PET-OMAD-S (machine-learned potential) predicts that Zn2SeTe (P-4m2) has a heat of formation of -0.52 eV per atom.
DFT-HSE06 predicts that Ti5Mo (P-1) has a heat of formation of -0.01 eV per atom.